{"formula": "stepped H-covered Si(001)-(2×1) with SB steps of the nonrebonded type", "case": "reaction SiCl2(g) + H* → SiHCl2* (insertion in a surface bond) at a surface Si atom at a step's edge, 4.73 nm² slab cell", "xc": "transition-state theory on rev-vdW-DF2//r²SCAN+rVV10", "remark": "not checked against measurements", "log₁₀ of the first-order rate constant for reaction from the adsorbed state, in s⁻¹, at 800 °C": 8.8, "log₁₀ of the first-order rate constant for reaction from the adsorbed state, in s⁻¹, at 1000 °C": 9.3}
{"formula": "amorphous SiO2 with 4.1 OH per nm²", "case": "reaction O-H* + Si(nPr)(OMe)3 → O-Si(nPr)(OMe)2* + MeOH (first ligand exchange), 1.45 nm² cell", "xc": "transition-state theory on ωB97M-V//r²SCAN+rVV10 with a CCSD(T) cluster correction", "remark": "r2SCAN+rVV10 missed its lab check on barriers; one patch of a glass that a learned potential made", "log₁₀ of the first-order rate constant for reaction from the adsorbed state, in s⁻¹, at 100 °C": -7.6, "log₁₀ of the first-order rate constant for reaction from the adsorbed state, in s⁻¹, at 200 °C": -3.3, "log₁₀ of the first-order rate constant for reaction from the adsorbed state, in s⁻¹, at 300 °C": -0.5, "log₁₀ of the first-order rate constant for reaction from the adsorbed state, in s⁻¹, at 400 °C": 1.4}